First-principles data

crystal  symmetry  case  theory  remark  result
aqueous oxidation of the Si-As bond of SiH2(OH)-AsH2 (a cluster model of arsenic-doped silicon) by H2O2  -  3 additional explicit water molecules, 1 M etchant, stepwise oxidation  ωB97M-V/SMD//B3LYP-D4  this method missed its lab check  relative Gibbs energy of the pre-reactive complex (25 °C, separated reactants as zero) 24.9 kJ mol⁻¹; ΔG(INT) vs. separated reactants (adduct, 25 °C) 72.1 kJ mol⁻¹; Gibbs energy of the second transition state relative to the separated reactants (As-O forms, Si-As breaks, O-O breaks and 2 H transfers, 25 °C) 104.1 kJ/mol; product-complex free energy at 25 °C, referenced to the free reactants -371.1 kJ mol⁻¹
bixbyite In$_2$O$_3$  Ia$\bar{3}$  interstitial B, 1E20 defects/cc, defect charge +3, free-carrier scattering off  r2SCAN + T-matrix and Boltzmann transport  this method missed its lab check on dopants that give free carriers; the defect's scattering is probably a little low  average phonon-defect scattering rate at 0.5 THz 0.17 ns⁻¹; average phonon-defect scattering rate at 1 THz 3.0 ns⁻¹; average phonon-defect scattering rate at 1.5 THz 18 ns⁻¹; average phonon-defect scattering rate at 2 THz 64 ns⁻¹; average phonon-defect scattering rate at 3 THz 150 ns⁻¹; average phonon-defect scattering rate at 4 THz 130 ns⁻¹
hexagonal Ti  P6$_3$/mmc  interstitial Si (Si$_{\mathrm{i}}$) diffusion  PBEsol on r2SCAN geometries  the same calculation in r2SCAN missed its lab check  E$_{saddle}$,max − E$_{sub}$ 2.56 eV
C15 Al$_2$Sc  -  (001)-oriented single crystal, current in the (001) plane at 90° to [110], completely diffuse boundary scattering at the surfaces  r2SCAN + a Boltzmann size-effect model  not checked against measurements; its bulk resistivity comes from a calculation that missed its lab check  295 K resistivity of a square nanowire, 5 nm × 5 nm cross-section 41.9 μΩ-cm; 295 K resistivity of a square nanowire, 10 nm × 10 nm cross-section 28.9 μΩ-cm; 295 K resistivity of a square nanowire, 20 nm × 20 nm cross-section 22.2 μΩ-cm
amorphous oxide with a metal composition of In:Ga:Zn = 10:1:1  -  O atom (of a hydroxyl; neighbours In at 2.16 Å (which has 6 O), In at 2.16 Å (6 O), Zn at 2.39 Å (5 O); H at 0.985 Å; 0.98 Å from the defect) at interstitial H (charge +1; as a hydroxyl; nearest metals Zn at 2.2 Å, In at 2.5 Å, In at 2.6 Å, In at 2.7 Å and In at 2.9 Å)  r2SCAN with half a core hole  such values missed their lab check; a learned potential made the glass  oxygen K-edge absorption threshold shift ΔE relative to the same atom in the absence of the defect 2.51 eV; O K-edge NEXAFS centroid shift referenced to the same atom without the defect 1.53 eV
amorphous SiO2 with 4.1 OH per nm²  -  etch step (*O)2SiF2 + HF(g) → (*O)SiF3 + *OH (HF breaking the Si-O back bond), at a site where one Si atom starts bonded to F at 1.58, F at 1.58, O at 1.59, O at 1.61 Å, 1.45 nm² cell  ωB97M-V//r2SCAN+rVV10 with a CCSD(T) cluster correction  r2SCAN+rVV10 missed its lab check on barriers; one patch of a glass that a learned potential made; one site of one small amorphous model; the surface is metastable, as it has a lower form  barrier height measured from the adsorbed state 0.98 eV; transition state energy with respect to the separated reactants 0.68 eV; activation barrier in the reverse direction 0.95 eV; overall barrier (largest rise from any state to a later one) 0.98 eV
La on Zr's site in a stack of orthorhombic Hf0.5Zr0.5O2 between W(001) electrodes with 6.0 more O per nm²  -  interface 1, 2.7 Å from the electrode's outermost plane, site with 7 O neighbours, 7.5×10¹³ per cm²  LAK  one site in one model  electrons donated by the defect to the electrode (Bader) -0.64; net Bader charge of the La atom 2.11 e
beta-Si$_3$N$_4$  P6$_3$/m  N monovacancy, on N bonded to 3 Si at 1.74 Å on average, magnetization 1 μB per cell at charge 0 and 0 μB per cell at charge -1, not the lowest-energy form at charge 0  DFT-r2SCAN  such values missed their lab check  emission linewidth at 0 K for electron capture by the 0 charge state 0.60 eV; PL band width W(0 K) for hole capture by the -1 state 0.59 eV
otherwise H-covered Ge(001)-2×1, with its top layer of Si  -  band of the Si-H stretch of SiH2 bonded to two Ge (the lower in wavenumber of 2 such; one mode per cell) at the reacting site before the step Cl* + H* → HCl(g) (with both atoms from the first of two neighbouring top atoms that aren't dimerised (SiH-Cl and SiH-H); each site atom also has an outer H), simulation cell of 2.6 nm²  DFT-PBEsol  -  ω$_{harm}$ 2080 cm^-1
Si-terminated HfSi(210) slab with N$_2$ adsorbed (bulk axes b < c < a)  -  -  r2SCAN+rVV10//rev-vdW-DF2  the same calculation in rev-vdW-DF2 missed its lab check  chemisorption or physisorption energy (negative if bound) -0.74 eV; formation energy (reference species: NH$_3$(g), H$_2$(g)) 1.24 eV
GaN:Sc (16.7 cat%), layered hexagonal structure with the layers fixed flat  -  lattice-matched in plane to wurtzite (0001), biaxially strained by -1%, one SQS supercell (Ga$_{40}$Sc$_8$N$_{48}$)  HSE06 on r2SCAN+rVV10 geometries  not checked against measurements  highest occupied eigenvalue with the wurtzite film's set to zero (anion alignment) 0.53 eV; lowest unoccupied eigenvalue with the wurtzite film's set to zero (anion alignment) 0.22 eV
β-Ga$_2$O$_3$:Ta (C2/m, [Ta] = 6.3×10²⁰ cm⁻³, on 1.67% of Ga sites)  -  neutral dopants periodically arranged on sites with 6-fold oxygen coordination, undoped lattice constants from r2SCAN, SOC omitted  LAK on r2SCAN geometries  the same calculation in HSE06 missed its lab check  E$_F$ − E$_V$ 4.100 eV; increase in the optical absorption threshold energy 0.863 eV; electron conductivity effective mass 0.402 m0; unscreened plasma frequency 1.47 eV
amorphous WO$_3$ with 4.1 OH/nm² (model of the native oxide on W)  -  reaction C2H5O* → C2H4 + O* + H* at a full inhibitor layer of ethanol (bound by EtOH + OH* → C2H5O* + H2O; 3.4 per nm²), supercell area of 1.46 nm²  HSE06-D3(BJ)//r2SCAN+rVV10  r2SCAN+rVV10 missed its lab check on layers' densities and losses; may be too low, as electrons probably enter the slab's coarsely sampled conduction band; one patch of a glass that a learned potential made  heat of reaction at the DFT energy level (ΔE), to adsorbed products 0.77 eV; ΔE$_{rxn}$ to the separated products 1.12 eV; energy of desorption of the volatile product 0.35 eV
HfO$_2$/SiO$_2$/Si(001)  -  Si atom (bonded to 4 Si at 2.35 to 2.36 Å; 7.2 Å into the Si from the Si/SiO2 interface at the channel's upper face) in a stack  HSE06 ΔSCF  atoms' shifts narrowly missed their lab check; one small model of the interface; the frozen core made Si's shifts 12% too large in test molecules  Si 2p binding energy shift relative to the average inside the Si layer 0.00 eV
isolated slab with 2 metal-atom layers built from bulk ferroelectric Pca21 HfO$_2$ in the (111) orientation  -  polar axis along c, 4 H$_2$O adsorbed on each surface per 45 Å² cell  r2SCAN on r2SCAN+rVV10 geometries  not checked against measurements; some molecules are loosely bound and turn easily; sensitive to the arrangement of H  vacuum level on the side the polarization points toward minus that on the opposite side -0.39 eV
YAl3N4  Cm  Hf on Y's site, an ordered alloy  DD-RSH-CAM  a further charge may be stable; this method missed its lab check  highest thermodynamically stable charge state 1 e; lowest stable net charge 0.00 e
SiMe3(NMe2) adsorbed on GaN(0001), with OH on three in four of the top Ga atoms and H2O on the rest  -  coverage 0.95 per nm², reacted: SiC5H16N (with H from the surface, unbound)  ωB97M-V//r2SCAN+rVV10  not checked against measurements; the slab has an unscreened polarization field; the surface is metastable, as it has a lower form; other products may be lower  ΔE$_{ads}$, reactive, from the gas phase (exothermic < 0) -0.89 eV
cubic RhAl  Pm$\bar{3}$m  interstitial N  PBEsol + defect scattering theory  not checked against measurements; another form has nearly the same energy  dρ_0/dc (c → 0) 36.4 μΩ cm per at.%
N in an interstitial site at the commensurate Al$_3$Sc(111)/TaN(0001) interface, TaN in the WC-type structure with Ta termination  -  one solute per 0.87 nm² of interface, lattice-matched at 1:4 surface cells with a 0° twist, mismatch strain of -1.6% and -1.6% taken up by TaN  DFT-PBEsol  the same calculation in r2SCAN missed its lab check; an idealized interface, with no sites tried inside the TaN; the conductor would break within itself first  Rice-Wang embrittlement energy per solute atom, signed negative for embrittlers and positive for cohesion enhancers, solute ending up on the Al$_3$Sc fracture surface 0.02 eV
isolated neutral Se–Ta diatomic system  -  lowest of the calculated electronic states  scalar-relativistic r2SCAN  -  HOMO level at 0.8 Å separation -3.87 eV; HOMO level at 0.9 Å separation -4.05 eV; HOMO level at 1 Å separation -3.97 eV; HOMO level at 1.1 Å separation -4.19 eV; HOMO level at 1.2 Å separation -3.98 eV; HOMO level at 1.3 Å separation -4.09 eV
the reaction CH3* → CH2* + H* on N-terminated ε-TaN(10-11)  -  -  optB88-vdW//rev-vdW-DF2  the same calculation in rev-vdW-DF2 missed its lab check  barrier height from the adsorbed reactant to the transition state 0.62 eV
surface reaction SiH$_3$_ads → SiH$_2$_ads + H_ads on CoSi(100), Co/Si termination  -  -  r2SCAN+rVV10//rev-vdW-DF2  the same calculation in rev-vdW-DF2 missed its lab check; the slab's lower magnetic state isn't used  barrier height from the adsorbed reactant to the transition state 0.16 eV
Cl transfer from adsorbed CH$_3$Cl to the Si/Ti-terminated C54-TiSi$_2$(131) surface (unit cell with a < b < c) to give CH$_3$* and Cl*  -  -  rev-vdW-DF2  -  stretched C-Cl bond length in the TS geometry (bond breaking) 2.38 angstrom; magnitude of the imaginary vibrational wavenumber at the saddle point, slab kept rigid 265 cm^-1; net Bader charge on the adsorbate in the activated complex -0.40 e; zero-point energy correction to the forward activation energy -0.11 eV
bare Ru(0001)  -  pentanenitrile adsorbed, 1.01 nm² cell, gas at 10 Pa  transition-state theory on optB88-vdW//r2SCAN+rVV10  not checked against measurements  log₁₀ of the equilibrium fractional surface coverage of the undissociated molecule at 250 °C, reactions excluded 0.0
H$_3$O⁺-mediated Si–N hydrolysis in the SiN_x cluster model SiF$_3$-NHSiH$_3$ in aqueous acid  -  explicit solvation by 3 further H2O, 1 mol dm⁻³ etchant, by an associative mechanism  ωB97M-V/SMD//B3LYP-D4  this method missed its lab check; no saddle was found, so a constrained structure stands in for it; probably too high, as the hydronium must stay beside the bond  G(TS3, Si-N breaking) − ΣG(isolated reactants) at 25 °C 29.3 kJ mol⁻¹
gaseous SnFBr2⁻  -  singlet, anion of: dibromofluorotin  ωB97X-D3(BJ)  -  harm. freq. (mode 1/6, ascending) 66 cm^-1; harm. freq. (mode 2/6, ascending) 121 cm^-1; harm. freq. (mode 3/6, ascending) 134 cm^-1; harm. freq. (mode 4/6, ascending) 203 cm^-1; harm. freq. (mode 5/6, ascending) 216 cm^-1; harm. freq. (mode 6/6, ascending) 519 cm^-1
the second transition state in the aqueous cleavage of the Si-Ge bond of SiH2(OH)-Ge(GeH3)3 (a cluster model of SiGe) by HF2⁻  -  3 further explicit waters, etchant at 1 mol/L, associative path; at this point: Si-Ge breaks  ωB97M-V/SMD//B3LYP-D4  the vibrations don't confirm a saddle  Wiberg bond index of the Si–Ge bond to the leaving group 0.27; intrinsic atomic orbital partial charge on the central silicon atom 1.34 e; IAO partial charge of the leaving germanium atom -0.39 e
a free-standing (101) film of 4 cation layers cut from polar orthorhombic (Pca21) ZrO2  -  polar axis c, bare  one-shot HSE06 on r2SCAN+rVV10 orbitals and geometries  not checked against measurements; the k-mesh can miss a band edge  ionization potential of the positively poled surface 6.08 eV; IP (P⁻ surface) 7.06 eV; electron affinity χ of the positively poled surface 1.62 eV; electron affinity of the negative polar surface 2.60 eV; calculated band gap (counting any surface states) 4.46 eV
Ce-doped t-ZrO$_2$ (P42/nmc, 6.25% Ce on cation sites)  -  in-plane lattice fixed to the polar phase's (001) plane at -1% biaxial strain, most stable orientation of this phase, one Zr$_{30}$Ce$_2$O$_{64}$ special quasirandom structure  DFT-PBEsol  the same calculation in r2SCAN+rVV10 missed its lab check  ⟨ε^S⟩, static relative permittivity 46.5; static permittivity normal to the film at fixed strain, with its fourfold axis in the film's plane 61.1; ε$_{min}$^S (static, smallest principal value) 20.9; ε$_2$^S (static, ε$_1$^S ≤ ε$_2$^S ≤ ε$_3$^S, principal values) 57.5; greatest principal value of the static relative permittivity tensor at zero strain change 61.1
Rh(111) with 1.0 Cl/nm² on the terrace  -  etch step *RhCl2 + *Cl → RhCl3(g) (the Rh is an adatom, and takes Cl from the terrace), cell area 0.99 nm²  r2SCAN+rVV10  r2SCAN+rVV10's magnetism here may be an artefact; the open-shell product is less sure  ZPVE correction to the reaction energy to the isolated products -0.03 eV
3-cation-layer α-Ga$_2$O$_3$(01$\bar{1}$2) slab (corundum, R$\bar{3}$c) in vacuum  -  Miller indices referred to a 5.0 × 5.0 × 13.4 Å cell, clean surface  LDA on r2SCAN+rVV10 geometries  not checked against measurements  surface energy per unit area (mean of both faces) 1.74 J m⁻²; energy relative to the bulk β (C2/m) phase 954.9 meV per cation; energy of the crystal that it was cut from relative to the bulk β (C2/m) phase -6.1 meV per cation; magnitude of the vacuum-level step across the film 1.27 eV
amorphous phase of InGaZnO$_4$ (3 K/ps quench)  -  O atom (bonded to 3 In and 1 Ga; 3.05 Å from the defect) at an O vacancy (charge 0; the missing O was bonded to 1 In, 1 Ga and 2 Zn; nearest metals Zn at 1.7 Å, Ga at 1.8 Å, Zn at 2.3 Å, In at 2.4 Å and Zn at 2.9 Å)  DFT-r2SCAN  not checked against measurements; a learned potential made the glass; with the core hole its sign may differ  initial-state O 1s core-level shift (CLS) from the mean O binding energy in the defect-free film 0.15 eV; defect-induced initial-state shift in the O 1s binding energy of the same atom -0.06 eV